Calculated properties

At the PBE level, a neutral Zn vacancy in MgZnO2 (space group Pmn21) (under +0.8% of biaxial strain in the (001) plane ({0001} on the underlying hexagonal axes), 32-atom cell, from the pure elements) shows a formation energy of 5.69 eV. According to r²SCAN, neutral antisite Fe on the Pd sublattice (FePd) in L12 FePd<sub>3</sub> (32-atom cell, Pd-rich) (remark: doubtful: it includes the strain energy of another functional's geometry) has a formation energy of 0.65 eV. According to PBEsol, a neutral Si monovacancy (VSi) (site 3 of 3) in orthorhombic Ge<sub>3</sub>Si<sub>5</sub> (space group Cmm2, #35) (32-atom cell, Ge-rich) has a formation energy of 3.01 eV. According to r²SCAN, neutral antisite Al on the Ru sublattice (AlRu) in tetragonal RuCoAl<sub>2</sub> intermetallic (space group P4/mmm, #123) (32-atom cell, from the pure elements) has a formation energy of 0.55 eV. At the PET-OMAD-S+D3(BJ) (machine-learned potential) level, a neutral Si vacancy in beta-MoSi2 (space group P6222) (27-atom cell, Mo-rich) shows a formation energy of 0.80 eV. According to PBEsol, a neutral Si monovacancy (VSi) (site 1 of 3) in rhombohedral NbSi<sub>3</sub>C<sub>4</sub> (space group R3m, #160) (32-atom cell, from the pure elements) has a formation energy of 5.95 eV. According to PBEsol, a neutral Al vacancy (site 4 of 4) in InAl4Sb5 (space group P1) (30-atom cell, from the pure elements) (remark: doubtful) has a formation energy of 1.69 eV. According to PET-OMAD-S (machine-learned potential), a neutral Ir-on-Hf antisite in HfIr3 (space group Pm-3m) (32-atom cell, Hf-rich) has a formation energy of 4.57 eV.